orthorhombic CaLaCoCu in Amm2, No. 38, in the CaLaIrCu lattice | PBEsol | lowest zone-center optical phonon frequency (negative if imaginary): 62.15 cm-1